| crystal | symmetry | functional | result |
|---|---|---|---|
| ordered GaTe$_{0.5}$S$_{0.5}$ | P$\bar{3}$m1 | TM | hole eff. mass (directional harmonic avg.) 0.262 m₀ |
| Cd$_7$Se$_6$Te | R3m | HSE06 hybrid DFT | theoretical widest band gap in the vicinity of the Fermi level 0.817 eV; theoretical E$_{gap}$ (HOMO-LUMO) 0.817 eV |